Computed values

* BiSb3SeTe5 [R3m, No. 160], uniaxial strain ε = +3% along [1-100]: PBE+D3(BJ) strain averaged over the two transverse directions -0.998 %